Simulation summary

Formula  Symmetry  Case  Functional  Remark  Result
(112̄0) NaSe surface  #194  7.0 Å film  HSE  -  mean distance to the nearest neighbour 2.647 Å; distance between the film's outermost nuclei 4.692 Å; shortest distance between two atoms 2.422 Å
Be₃Li₆SiGe₂  #44  -  SevenNet-l3i5 (machine-learned potential)  -  volume 12.4 Å³ per atom
Co₂RhLa₆  #162  Zr-for-La substitution (Zr_La), 1 in 18  r2SCAN+rVV10+SOC  doubtful: it includes the strain energy of another functional's geometry  substitution energy 0.63 eV
Mo₂W₃S₅Se₅  #8  -  revM11  -  calculated widest gap near the Fermi level 5.565 eV; calculated gap between filled and empty levels 5.565 eV
SnO2  Fd-3m  (001) surface, 8.9 Å film  rigid-ion Morse (force field)  -  surface energy 1.31 J/m²
(110) AuRu₂Y₃ surface  #123  9.6 Å film  HISS  -  calculated band gap 0.00 eV
CuZnAs  P-3m1  (0001) surface, 7.2 Å film  PET-MAD-S 1.6 (machine-learned potential)  -  surface energy 0.56 J/m²
(100) VHfO₄ surface  #12  12.1 Å film  vdW-DF-cx  -  electron affinity 4.01 eV
(101) Al₄Zn₄Mg₅ surface  #87  3.8 Å film  SOGGA  doubtful: it includes the strain energy of another functional's geometry  surface energy 1.10 J/m²
NiBi  Cmcm  -  r²SCAN  -  lattice constant a 3.721 Å; lattice constant b 10.02 Å; lattice constant c 4.006 Å
Hg3ZnS2Se2  Pmm2  I substituting for S (next to 4 Hg), 1 in 8  r2SCAN-L  doubtful: it includes the strain energy of another functional's geometry  substitution energy 0.11 eV
NiPt₂Fe₂Mn  #123  -  SevenNet-0 (machine-learned potential)  not the ground state  formation energy 0.05 eV per atom